- Cd2SiO4 (space group Fddd), (001) surface, ending in 2 O over Cd2Si: r²SCAN empty surface states below conduction bottom 0.18 eV, tensile surface stress averaged over directions 2.4 N/m
- C5H10N7NaO2 (space group P-1), (101) surface, ending in H2O over N, from the bulk band edges: r2SCAN+rVV10 electron affinity 1.81 eV
- Er2Te5O13 (space group #2): r2SCAN+rVV10 layer thickness between outermost nuclei 10.73 Å, layer spacing in the crystal 10.42 Å, shortest contact between layers 2.70 Å
- Mg3IrO6 (space group R-3), (11-20) surface, ending in O over 2 Mg, from the bulk band edges: HSE06 electron affinity 4.97 eV
- anatase TiO2 (1 0 0) surface (space group #141), terminated by TiO2 over TiO2, from the bulk band edges: r²SCAN electron affinity 4.99 eV; vs measured: TiO2 (anatase, I41/amd): electron affinity = 4.2 eV
- Al8SbAs7 (1 1 0) surface (space group #216), terminated by Al4SbAs3 over Al4As4, from the bulk band edges: r²SCAN electron affinity 4.03 eV
- GeTe0.756Se0.244 (space group R3m), random alloy: HSE06 calculated band gap 0.77 eV
- reidite-type HfSiO4 (0 0 1) surface, terminated by 2 O over HfSi, from the bulk band edges: r²SCAN ionization energy 8.05 eV
- Hf7ZrO16 (space group P-1), Fe on Hf's site, site 2i at 0.33 0.59 0.47: r2SCAN with HSE06 band edges (remark: further charges may be stable) unpaired electrons (charge +1) 3, unpaired electrons (charge 0) 4, unpaired electrons (charge -1) 5, unpaired electrons (charge -2) 4
- Mg3MnH7 (magnesium manganese hydride) (space group #194), (21-30) surface plane, terminated by half a plane of H over 2 H (out of Mg2H3), Mg2H (out of Mg2H3), half a plane of H and Mg2Mn2: r²SCAN outer atoms move out from slab middle (H) 0.00 Å
- KScO2 (potassium scandium oxide) (space group #166), antisite scandium on the potassium sublattice, in the growth that favours it most: r2SCAN with HSE06 band edges formation energy with Fermi level at valence band top (charge +2) -4.79 eV, formation energy with Fermi level at valence band top (charge +1) -0.57 eV, formation energy with Fermi level at valence band top (charge 0) 3.98 eV, formation energy with Fermi level at valence band top (charge -1) 8.93 eV
- MgCd3Se4 (magnesium cadmium selenide) (space group #215), antisite cadmium on the selenium sublattice, in the growth that favours it most: r2SCAN+rVV10 with HSE06 band edges formation energy with Fermi level in mid gap 1.79 eV
- ZnO (zinc oxide), substitutional arsenic impurity at the zinc site, in the growth that favours it most: r2SCAN with HSE06 band edges (remark: further charges may be stable) formation energy with Fermi level at valence band top (charge +3) -3.39 eV, formation energy with Fermi level at valence band top (charge +1) -0.18 eV
- RbCON4H (space group P-1), (010) surface, ending in Rb over O, from the bulk band edges: HSE06 electron affinity -0.23 eV
- NaCuTiS3 (sodium copper titanium sulfide) (space group #62), substitutional holmium impurity at the sodium site, in the growth that favours it most: r2SCAN with HSE06 band edges (remark: further charges may be stable) formation energy with Fermi level in mid gap 0.61 eV
- C (space group #227), tin–tin defect pair (Sn(C)–Sn(C)): HSE06 (remark: Sn_C–Sn_C(+2) may not be converged) net spin moment (charge +2) 0 μB
- intermetallic Sc4RhPt2Zn (01-12) surface (space group #166), terminated by RhZn over 2 Sc: r²SCAN work function 3.88 eV
- RhSn (space group P213), (111) surface, ending in half a plane of Sn over 3 Rh: r²SCAN work function 4.59 eV
- Al3BC3 (space group P63cm), C on B's site, site 4b at 1/3 2/3 0.26: r2SCAN with HSE06 band edges unpaired electrons (charge +1) 0.00, unpaired electrons (charge 0) 1
- intermetallic V4MoFe (1 0 0) surface (space group #123), terminated by half a plane of V2Mo over V2Fe: r²SCAN tensile surface stress averaged over directions 1.5 N/m
- CaF2-type PtAl2, interchange of one Al atom and one Pt atom, charge: 0: r²SCAN energy to exchange two nearby atoms 3.32 eV
- CaAsO3 (0 0 1) surface (space group #2), terminated by O (out of AsO2) over AsO (out of AsO2) and As, from the bulk band edges: HSE06 ionization energy 8.51 eV
- Zn2GaPN4 (space group #82), substitutional magnesium impurity at the gallium site, in equilibrium with the phases into which the crystal would decompose: r2SCAN with HSE06 band edges (remark: further charges may be stable) formation energy with Fermi level at valence band top (charge 0) 2.47 eV, formation energy with Fermi level at valence band top (charge -1) 2.90 eV
- monoclinic HfO2 (space group #14), calcium–strontium defect pair (Ca(Hf)–Sr(Hf)): HSE06 (remark: the host may rearrange around Ca_Hf–Sr_Hf(-2)) metastable transition level above valence band (-2/-3) 2.42 eV, metastable transition level below conduction band (-2/-3) 3.27 eV